Calculated properties

Task: estimate the rev-vdW-DF2 result for Ru(chd) adsorbed on Al-terminated RuAl(100) precovered with 9.3 Al per nm² (1.07 nm² cell, chd: 1,3-cyclohexadiene).
Answer: smallest bond length between Ru of the adsorbate and Al of the surface 2.43 angstrom, longest intra-adsorbate Ru-C bond length 2.28 angstrom and max. C-C bond length (adsorbate) 1.54 angstrom